Calculated properties

crystal, space group, theory, orientationally averaged effective hole mass (harmonic average) [m₀], mixing energy relative to Na₃TaS₄ and Na₃TaSe₄ in the I4̄2m structure [meV per atom]
monoclinic TaNa₃Se₃S, "Cm, No. 8", HISS, 1.696, -0.115